DFT results

VC2 (space group P6/mmm, No. 191), at the lattice parameters of VB2 / PBEsol+DMFT / maximum dynamically screened moment of a d shell in the paramagnetic state: 0.339 μB / maximum instantaneous local moment of a d shell: 1.838 μB / mass enhancement factor: 1.317
full-Heusler Co2MnGa, -2% (111) biaxial strain / PBEsol+DMFT / maximum dynamically screened moment of a d shell in the paramagnetic state: 3.222 μB / maximum instantaneous local moment of a d shell: 3.447 μB
ordered W0.25Mo0.75Se2 (space group P-6m2, No. 187) / PBEsol+DMFT / maximum dynamically screened moment of a d shell in the paramagnetic state: 0.066 μB / maximum instantaneous local moment of a d shell: 1.755 μB
VRu2Si (space group Fm-3m), at 7.5 GPa / PBEsol+DMFT (remark: not the ground state) / maximum dynamically screened moment of a d shell in the paramagnetic state: 0.688 μB / maximum instantaneous local moment of a d shell: 1.897 μB / mass enhancement factor: 1.657
Ti2NiGa (space group P4/mmm) / PBEsol+DMFT / maximum dynamically screened moment of a d shell in the paramagnetic state: 0.229 μB / maximum instantaneous local moment of a d shell: 1.660 μB / mass enhancement factor: 1.328
Hf2NbAs (space group P4/mmm, No. 123) / PBEsol+DMFT / maximum dynamically screened moment of a d shell in the paramagnetic state: 0.100 μB / maximum instantaneous local moment of a d shell: 1.690 μB / mass enhancement factor: 1.051
NbTe2 (space group R3m) / PBEsol+DMFT / maximum dynamically screened moment of a d shell in the paramagnetic state: 0.309 μB / maximum instantaneous local moment of a d shell: 1.761 μB / mass enhancement factor: 1.193
MnAl2Te4 (space group I-42m, No. 121), shear strain of +1.12% between the [001] and [110] directions / PBEsol+DMFT / maximum dynamically screened moment of a d shell in the paramagnetic state: 4.812 μB / maximum instantaneous local moment of a d shell: 4.833 μB